First-principles data

Compound; Symmetry; Case; Functional; Remark; Result
HfTi2Mo2N5; R3m; -; hybrid DFT (HSE06); -; average DOS within approximately ±0.2 eV of the Fermi level 0.363 states/eV per atom
ordered Zr0.5Ti0.5Pd; P4/mmm; biaxially strained by -1.5% in the (001) plane; DFT-LDA; -; "average DOS within approximately ±0.2 eV of the Fermi level 0.979 states/eV per atom; average Fermi velocity 3.556 10⁵ m/s"
Sr4Zn; I4/mmm; +2.4% biaxial strain in the (100) plane; DFT (r2SCAN); -; "average DOS within approximately ±0.2 eV of the Fermi level 1.046 states/eV per atom; total energy per atom referenced to zero strain 6.991 meV/atom; half-trace of the in-plane stress tensor (compression negative) 0.946 GPa"
Fe2MoTiAs4; Pm; lattice fixed to that of CrMoFe2As4; HISS; -; "average DOS within approximately ±0.2 eV of the Fermi level 0.156 states/eV per atom; spin polarization near EF 35.51 %; largest local magnetic moment (spin contribution) 3.188 μ_B"
Ir8Ni; I4/mmm; +1.5% uniaxial strain along [100], other dimensions held; DFT-LDA; -; average DOS within approximately ±0.2 eV of the Fermi level 1.115 states/eV per atom
monteponite (cadmium(II) oxide); -; biaxially strained by -1% in the (001) plane; vdW-DF3-opt1; -; "average DOS within approximately ±0.2 eV of the Fermi level 0.190 states/eV per atom; average Fermi velocity 2.309 10⁵ m/s"
Ni2HfAs2; I4/mmm; -; rSCAN; -; average DOS within approximately ±0.2 eV of the Fermi level 0.503 states/eV per atom
Hf2OsIn; P4/mmm; -; hybrid DFT (HSE06); doubtful; "average DOS within approximately ±0.2 eV of the Fermi level 0.565 states/eV per atom; average Fermi velocity 3.832 10⁵ m/s"
Cd2Pd5Ni; I4/mmm; -; PBEsol+SOC; -; "average DOS within approximately ±0.2 eV of the Fermi level 1.027 states/eV per atom; largest local magnetic moment (spin contribution) 0.657 μ_B; maximum absolute site-resolved orbital moment m_orb 0.109 μ_B"
AlB2-type plutonium diboride; -; -; DFT (PBEsol); not the ground state; "average DOS within approximately ±0.2 eV of the Fermi level 1.751 states/eV per atom; average Fermi velocity 1.385 10⁵ m/s; spin polarization near EF 70.67 %; largest local magnetic moment (spin contribution) 3.631 μ_B"
Sc4RuCo2Zn; R-3m; -; hybrid DFT (HSE06); -; average DOS within approximately ±0.2 eV of the Fermi level 0.414 states/eV per atom
InBAs2; P3m1; -; SOGGA11; -; average DOS within approximately ±0.2 eV of the Fermi level 0.298 states/eV per atom